First-principles data

ScSi2TaO8 in I-4m2, +0.75% biaxial strain in the (110) plane
functional: PBEsol
volume: 10.4 Å^3/atom

TiSTe in P3m1
functional: PBE+rVV10L
volume: 23.2 Å^3/atom